Crystal & Theory & Remark & Energy of substitutional Nb relative to the lowest-energy Nb configuration there [eV] & Energy of the Nb_Rh–V_Rh pair relative to the most stable Nb state there [eV] \\
\hline
Nb diffusion in bulk fcc Rh & DFT (PBEsol) & the same calculation in r2SCAN missed its lab check & 0.00 & 1.94 \\